{"formula": "Sr2Ni3", "case": "film with its surfaces parallel to the (110) planes, about 9 Å thick, with La for the outermost Sr", "xc": "PBEsol", "calculated Eg [eV]": 0.00}
{"formula": "PtCu6", "sg": "R-3m", "case": "(10-11) surface, 10.4 Å film", "xc": "r2SCAN", "average DOS within approximately ±0.2 eV of the Fermi level [states/eV per atom]": 0.324}